DFT results

1. LiUN2 (space group I41/amd), (001) surface, 16.5 Å film: PBEsol+D3(BJ) (remark: doubtful: it includes the strain energy of another functional's geometry) surface energy γ 1.39 J/m2
2. PdPt2Ge4 (10-11) (space group R-3m), 10.2-Å-thick slab: SevenNet-0 (machine-learned potential) surface energy γ 0.43 J/m2